With DFT (PBEsol), we obtain for Hg2Zn4S2Te3Se (space group Cm) a density of 6.310 g/cm³, a mean distance to the nearest neighbour of 2.473 Å, a lattice constant a of 21.89 Å, a lattice constant b of 4.184 Å, a lattice constant c of 7.236 Å and a β of the conventional cell of 109.3 °.

With r2SCAN meta-GGA, we obtain for the (11-20) face of barium silicofluoride (BaSiF6) (space group No. 166) (film thickness 7.2 Å) a surface energy of 0.3 J/m2.

Calculations on the PtRu (110) surface (space group No. 123) (film thickness 9.5 Å) with r2SCAN meta-GGA yield a density of states within about 0.2 eV of the Fermi level of 1.365 states/eV per atom.

With HISS+SOC, we obtain for the ZnRhRuV (110) surface (space group No. 216) (film thickness 4.2 Å) (remark: doubtful) a density of states within about 0.2 eV of the Fermi level of 0.444 states/eV per atom.

With r2SCAN+SOC, we obtain for Ru substituting for Hf (4-fold site) in Hf3Si2 (space group P4/mbm) (1 in 24) a density of states within about 0.4 eV of the Fermi level of 0.587 states/eV per atom.

Calculations on Ag2AlGaTe4 (space group P21) with HSE06 hybrid DFT yield a density of 5.605 g/cm³, a mean distance to the nearest neighbour of 2.675 Å, a lattice constant a of 7.568 Å, a lattice constant b of 8.417 Å, a lattice constant c of 8.398 Å and a β of the conventional cell of 114.3 °.

With HSE06 hybrid DFT, we obtain for V substituting for Sb in SnSb2Te4 (space group R-3m) (1 in 8) (remark: doubtful) a net spin moment of the cell of 2.002 μB.

Calculations on a neutral P vacancy (site 2 of 3) in Al8P3As4Sb (space group Pm) (64-atom cell, from the pure elements) with TM (remark: doubtful: it includes the strain energy of another functional's geometry) yield a formation energy of 3.8 eV.

Calculations on a 2D form of SbSeCl (space group No. 12) (1L) with HSE06+D3 yield a calculated band gap of 1.8 eV.

Calculations on Zn substituting for Cu (next to 5 Al, 2 Cu and 3 Pt) in Pt2Cu3Al4 (space group P2/m) (1 in 12) with r2SCAN meta-GGA yield a density of states within about 0.4 eV of the Fermi level of 0.329 states/eV per atom.

With WC, we obtain for Au3AgCs6I2 (space group No. 5) (remark: doubtful: it includes the strain energy of another functional's geometry) an energy of mixing from Cs3Au2I and Cs3Ag2I in the C2/c structure of 0.227 meV/atom.

With HSE06 hybrid DFT, we obtain for Au substituting for Pt in Pt2Cu3 (space group P42/m) (1 in 12) a substitution energy of 0.2 eV.

With r2SCAN+rVV10, we obtain for a Pb_{Ag} center in VAg3S3Se (space group No. 160) (substituted fraction x = 1/12) (remark: doubtful: it includes the strain energy of another functional's geometry) a substitution energy of -0.2 eV.

Calculations on the (111) surface of Mn3Ir (space group Pm-3m) (8.2 Å film) with HSE06 hybrid DFT (remark: doubtful: the run may have ended in a false, metastable or unconverged electronic or spin state) yield a magnetic moment of 1.5 μB/atom.

Calculations on Br substituting for Te in Cd7S3Se2Te2 (space group Imm2) (1 in 4) with HSE06 hybrid DFT yield a calculated widest gap near the Fermi level of 0.850 eV and a calculated gap between filled and empty levels of 0.000 eV.

Calculations on a Ti_{Co} center in full-Heusler AlFeCo2 (substituted fraction x = 1/16) with DFT-LDA (remark: doubtful) yield a density of states within about 0.4 eV of the Fermi level of 0.717 states/eV per atom, a spin polarisation near the Fermi level of -30.53 %, a net spin moment of the cell of 34.48 μB and a largest spin moment on one atom of 2.576 μB.

Calculations on a Va_{O}^0 center (next to 2 Ge and 1 Hf) in TiHf2GeO8 (space group No. 10) (24-atom supercell, elemental reference states) with HSE06 hybrid DFT yield a formation energy of 5.2 eV.

Calculations on Ca2Cs2H2Cl3F (space group No. 69) with r2SCAN meta-GGA yield an electron effective mass of 0.64 m_e.

Calculations on the Rh3YP (100) surface (space group No. 107) (film thickness 7.9 Å) with r2SCAN meta-GGA yield a surface energy of 1.8 J/m2.

With r2SCAN meta-GGA, we obtain for a Zn_{Ge} center (7-fold site) in Al6PtY2Ge4 (space group No. 166) (substituted fraction x = 1/16) (remark: doubtful) a density of states within about 0.4 eV of the Fermi level of 0.208 states/eV per atom.

Calculations on the (110) surface of Sr3Cu2In4 (space group C2/m) (8.6 Å film) with HSE06 hybrid DFT (remark: doubtful: it includes the strain energy of another functional's geometry) yield a surface energy of 0.7 J/m2.

With r2SCAN meta-GGA, we obtain for a (11-20) film of La2PtPd (about 8 Å thick ({110} on the underlying cubic axes), with Gd for the outermost La) a work function of 3.5 eV.

With HSE06 hybrid DFT, we obtain for a neutral Zn vacancy (6-fold site) in Sr3Zn8Ga3 (space group P-1) (28-atom cell) a density of states within about 0.4 eV of the Fermi level of 0.358 states/eV per atom.

With r2SCAN meta-GGA, we obtain for CdCs2GeSO3 (space group No. 1) an energy of mixing from Cs2CdGeO4 and Cs2CdGeS4 in the I-4 structure of 6.594 meV/atom.